DFT results

According to DFT (PBE), the (11-20) CTaW surface (No. 156) (6.1-Å-thick slab) has a density of states within about 0.2 eV of the Fermi energy of 0.705 states/eV per atom. According to optB86b-vdW, the (100) surface of TiMo (Cmmm) (7.9 Å film) has a density of states within about 0.2 eV of the Fermi energy of 1.304 states/eV per atom. At the DFT (PBE) level, the (111) surface of CuNi3 (Pm-3m) (10.1 Å film) (remark: doubtful) shows a density of states within about 0.2 eV of the Fermi energy of 1.291 states/eV per atom and an electron spin polarization in an energy window around E_F of -61.03 %. At the DFT-LDA level, the (010) AuCuSn2 surface (No. 58) (10.8-Å-thick slab) shows a density of states within about 0.2 eV of the Fermi energy of 0.417 states/eV per atom. At the DFT-LDA level, C2SiW (No. 160) shows a density of states within about 0.2 eV of the Fermi energy of 0.396 states/eV per atom and an avg. Fermi velocity v_F of 3.363 10⁵ m/s. At the r2SCAN meta-GGA level, the (100) CaMnSn surface (No. 129) (11.1-Å-thick slab) (remark: not the ground state) shows a density of states within about 0.2 eV of the Fermi energy of 0.643 states/eV per atom, an electron spin polarization in an energy window around E_F of -19.80 % and a highest spin magnetic moment among all atomic sites of 3.992 Bohr magnetons. At the r2SCAN meta-GGA level, the (11-20) Au2BiIn surface (No. 187) (6.6-Å-thick slab) (remark: doubtful) shows a density of states within about 0.2 eV of the Fermi energy of 0.514 states/eV per atom. At the DFT (PBEsol) level, the (11-20) CN2Ti2V surface (No. 156) (8.9-Å-thick slab) shows a density of states within about 0.2 eV of the Fermi energy of 0.413 states/eV per atom. According to DFT (PBE), the (110) chromium tetraboride surface (No. 71) (7.3-Å-thick slab) (remark: doubtful) has a density of states within about 0.2 eV of the Fermi energy of 0.390 states/eV per atom. According to DFT (PBE), a (110) thin film of GaLi2PTe (roughly 10 angstroms thick, using the ordered phase's crystallographic axes, outermost lithium atoms replaced by sodium) (remark: doubtful) has a density of states within about 0.2 eV of the Fermi energy of 0.152 states/eV per atom. At the revPBE level, the (001) titanium nitride surface (6.4-Å-thick slab) shows a density of states within about 0.2 eV of the Fermi energy of 0.400 states/eV per atom. At the DFT-LDA level, a two-dimensional crystal of copper(II) selenide (No. 129) (4 layers thick) shows a density of states within about 0.2 eV of the Fermi energy of 0.672 states/eV per atom.